First-principles data

Task: estimate the ωB97M-V//ωB97X-D3(BJ) result for gaseous MnBr2 (name: manganese dibromide) (remark: not checked against measurements; spin-contaminated).
Answer: vertical ionization energy 10.36 eV and adiabatic ionization energy 10.28 eV

Task: estimate the B2GP-PLYP-D3(BJ)//ωB97X-D3(BJ) result for gaseous SnCl4(OH2) (name: aquatetrachlorotin) (remark: not checked against measurements).
Answer: vertical ionization energy 11.37 eV, adiabatic ionization energy 10.28 eV, vertical electron affinity 1.19 eV, adiabatic electron affinity (the anion is in loosely held pieces) 2.54 eV and anion vertical detachment energy (the anion is in loosely held pieces) 4.05 eV

Task: estimate the B2GP-PLYP-D3(BJ)//ωB97X-D3(BJ) result for gaseous GaH2Et (name: ethyldihydridogallium).
Answer: vertical ionization energy 9.77 eV

Q: What does PBE0-D3(BJ)//ωB97X-D3(BJ) give for gaseous GeH2I (name: iodogermyl radical) (remark: not checked against measurements)?
A: The vertical ionization energy is 8.45 eV, the adiabatic ionization energy is 7.72 eV and the adiabatic electron affinity is 2.45 eV.

Q: What does B2GP-PLYP-D3(BJ)//ωB97X-D3(BJ) give for gaseous Ga(NH2)2 (name: diamidogallium) (remark: not checked against measurements)?
A: The vertical ionization energy is 7.84 eV, the adiabatic ionization energy is 6.59 eV, the vertical electron affinity is 0.98 eV, the adiabatic electron affinity is 1.41 eV and the anion vertical detachment energy is 1.76 eV.

Task: estimate the B2GP-PLYP-D3(BJ)//ωB97X-D3(BJ) result for gaseous Ni(MeCp)(OH) (name: hydroxo(methylcyclopentadienyl)nickel) (remark: not checked against measurements).
Answer: vertical ionization energy 8.30 eV and adiabatic ionization energy 8.01 eV

Task: estimate the PBE0-D3(BJ)//ωB97X-D3(BJ) result for gaseous TaF4(NCO) (name: tetrafluoro(isocyanato)tantalum) (remark: not checked against measurements).
Answer: vertical ionization energy 12.15 eV, adiabatic ionization energy 10.86 eV, vertical electron affinity 0.96 eV, adiabatic electron affinity 1.39 eV and anion vertical detachment energy 2.65 eV

Q: What does PBE0-D3(BJ)//ωB97X-D3(BJ) give for gaseous CF3SH (name: trifluoromethanethiol)?
A: The vertical ionization energy is 10.83 eV and the adiabatic ionization energy is 10.50 eV.

Task: estimate the ωB97M-V//ωB97X-D3(BJ) result for gaseous SbH2(OMe) (name: dihydrido(methoxo)antimony) (remark: not checked against measurements).
Answer: vertical ionization energy 9.87 eV, adiabatic ionization energy 9.02 eV, adiabatic electron affinity 0.02 eV and anion vertical detachment energy 0.49 eV

Q: What does CCSD(T)//ωB97X-D3(BJ) give for gaseous AlH2Br (name: bromodihydridoaluminium)?
A: The vertical ionization energy is 10.83 eV and the adiabatic ionization energy is 10.48 eV.

Task: estimate the ωB97M-V//ωB97X-D3(BJ) result for gaseous SiH(NSi2H6) (name: (disilylamido)hydridosilicon) (remark: not checked against measurements).
Answer: vertical ionization energy 8.78 eV, adiabatic ionization energy 8.17 eV, vertical electron affinity 0.40 eV, adiabatic electron affinity 0.71 eV and anion vertical detachment energy 0.98 eV

Task: estimate the r²SCAN-D4//ωB97X-D3(BJ) result for gaseous BCl(NH3) (name: amminechloroboron) (remark: not checked against measurements).
Answer: vertical ionization energy 6.92 eV and adiabatic ionization energy 6.28 eV

Q: What does PBE0-D3(BJ)//ωB97X-D3(BJ) give for gaseous InO (name: indium monoxide) (remark: not checked against measurements)?
A: The vertical ionization energy is 8.98 eV, the adiabatic ionization energy (the cation is in loosely held pieces) is 8.88 eV, the vertical electron affinity is 1.81 eV, the adiabatic electron affinity is 2.06 eV and the anion vertical detachment energy is 2.10 eV.

Task: estimate the B2GP-PLYP-D3(BJ)//ωB97X-D3(BJ) result for gaseous HCOF (name: formyl fluoride).
Answer: vertical ionization energy 12.70 eV and adiabatic ionization energy 12.29 eV

Q: What does r²SCAN-D4//ωB97X-D3(BJ) give for gaseous Mo(O)HCl (name: chlorohydridooxomolybdenum) (remark: not checked against measurements)?
A: The vertical ionization energy is 9.56 eV, the adiabatic ionization energy (the cation is rearranged) is 8.53 eV, the vertical electron affinity is 1.45 eV, the adiabatic electron affinity is 1.54 eV and the anion vertical detachment energy is 1.57 eV.

Q: What does B2GP-PLYP-D3(BJ)//ωB97X-D3(BJ) give for gaseous HfCp2Br (name: bromobis(cyclopentadienyl)hafnium) (remark: not checked against measurements)?
A: The vertical ionization energy is 5.88 eV, the adiabatic ionization energy is 5.86 eV, the vertical electron affinity is 0.34 eV, the adiabatic electron affinity is 0.55 eV and the anion vertical detachment energy is 0.66 eV.

Q: What does ωB97M-V//ωB97X-D3(BJ) give for gaseous Co(CO)(NO)(PF3) (name: carbonyl(nitrosyl)(trifluorophosphine)cobalt) (remark: not checked against measurements; spin-contaminated)?
A: The vertical ionization energy is 8.01 eV, the adiabatic ionization energy is 7.32 eV, the vertical electron affinity is 1.22 eV, the adiabatic electron affinity is 1.79 eV and the anion vertical detachment energy is 2.32 eV.

Q: What does r²SCAN-D4//ωB97X-D3(BJ) give for gaseous Y(OMe) (name: methoxoyttrium) (remark: not checked against measurements)?
A: The vertical ionization energy is 5.67 eV and the adiabatic ionization energy is 5.66 eV.

Q: What does PBE0-D3(BJ)//ωB97X-D3(BJ) give for gaseous ZnCl(O2CH) (name: chloro(formato)zinc) (remark: not checked against measurements)?
A: The vertical ionization energy is 10.92 eV, the adiabatic ionization energy (the cation is rearranged) is 10.65 eV, the adiabatic electron affinity is 1.01 eV and the anion vertical detachment energy is 2.27 eV.

Q: What does r²SCAN-D4//ωB97X-D3(BJ) give for gaseous ZnEt(nBu) (name: butyl(ethyl)zinc) (remark: this method's mean absolute error is over its lab check's limit)?
A: The vertical ionization energy is 8.18 eV.

Task: estimate the B2GP-PLYP-D3(BJ)//ωB97X-D3(BJ) result for gaseous BMe2(OSiH3) (name: dimethyl(siloxy)borane) (remark: not checked against measurements).
Answer: vertical ionization energy 10.33 eV and adiabatic ionization energy 9.43 eV

Task: estimate the r²SCAN-D4//ωB97X-D3(BJ) result for gaseous GaMe(OEt) (name: ethoxo(methyl)gallium) (remark: not checked against measurements).
Answer: vertical ionization energy 7.54 eV, adiabatic ionization energy 6.50 eV, vertical electron affinity 0.92 eV, adiabatic electron affinity 1.37 eV and anion vertical detachment energy 1.63 eV

Task: estimate the r²SCAN-D4//ωB97X-D3(BJ) result for gaseous MnO3 (name: manganese trioxide) (remark: the double hybrid and the other functionals disagree).
Answer: vertical ionization energy 11.84 eV

Task: estimate the CCSD(T)//ωB97X-D3(BJ) result for gaseous HfHF2 (name: difluorohydridohafnium) (remark: not checked against measurements).
Answer: vertical ionization energy 8.10 eV, adiabatic ionization energy 7.68 eV, vertical electron affinity 0.97 eV, adiabatic electron affinity 1.00 eV and anion vertical detachment energy 1.05 eV

Task: estimate the ωB97M-V//ωB97X-D3(BJ) result for gaseous GeH3(OH) (name: hydroxygermane) (remark: not checked against measurements).
Answer: vertical ionization energy 11.04 eV and adiabatic ionization energy 10.61 eV

Task: estimate the r²SCAN-D4//ωB97X-D3(BJ) result for gaseous Re(O)H (name: hydridooxorhenium) (remark: not checked against measurements; a ground state's spin is unsure).
Answer: vertical ionization energy 8.73 eV, adiabatic ionization energy 8.63 eV, vertical electron affinity 1.21 eV and adiabatic electron affinity 1.29 eV

Task: estimate the r²SCAN-D4//ωB97X-D3(BJ) result for gaseous GaEt2Cl (name: chlorodiethylgallium) (remark: this method's mean absolute error is over its lab check's limit).
Answer: vertical ionization energy 8.93 eV

Task: estimate the B2GP-PLYP-D3(BJ)//ωB97X-D3(BJ) result for gaseous GaMe(OAc) (name: (acetato)(methyl)gallium) (remark: not checked against measurements).
Answer: vertical ionization energy 7.56 eV, adiabatic ionization energy 6.31 eV, vertical electron affinity 0.84 eV, adiabatic electron affinity 1.46 eV and anion vertical detachment energy 2.07 eV

Task: estimate the ωB97M-V//ωB97X-D3(BJ) result for gaseous NH3 (name: ammonia).
Answer: vertical ionization energy 10.88 eV and adiabatic ionization energy 10.12 eV

Q: What does r²SCAN-D4//ωB97X-D3(BJ) give for gaseous VCp2 (name: bis(cyclopentadienyl)vanadium)?
A: The vertical ionization energy is 6.72 eV and the adiabatic ionization energy is 6.58 eV.

Task: estimate the PBE0-D3(BJ)//ωB97X-D3(BJ) result for gaseous GaH(PH3) (name: hydrido(phosphine)gallium) (remark: not checked against measurements).
Answer: vertical ionization energy 7.67 eV, adiabatic ionization energy 7.23 eV, vertical electron affinity 0.14 eV, adiabatic electron affinity 0.27 eV and anion vertical detachment energy 0.36 eV

Task: estimate the B2GP-PLYP-D3(BJ)//ωB97X-D3(BJ) result for gaseous Ti(OiPr)2 (name: diisopropoxotitanium) (remark: not checked against measurements).
Answer: vertical ionization energy 6.33 eV and adiabatic ionization energy 6.12 eV